Simulation summary

According to r²SCAN, Ra2ScO3F (I4mm) has a phonon free energy Fph(50 K) of 44 meV atom⁻¹, a phonon free energy Fph(100 K) of 40 meV atom⁻¹, a phonon free energy Fph(200 K) of 24 meV atom⁻¹, a phonon free energy Fph(298 K) of -2 meV atom⁻¹, a phonon free energy Fph(600 K) of -120 meV atom⁻¹ and a phonon free energy Fph(1000 K) of -336 meV atom⁻¹.
At the r2SCAN+U level, NiCoFeF6 (P42nm) shows a phonon free energy Fph(50 K) of 51 meV atom⁻¹, a phonon free energy Fph(100 K) of 49 meV atom⁻¹, a phonon free energy Fph(200 K) of 38 meV atom⁻¹, a phonon free energy Fph(298 K) of 18 meV atom⁻¹, a phonon free energy Fph(600 K) of -82 meV atom⁻¹ and a phonon free energy Fph(1000 K) of -272 meV atom⁻¹.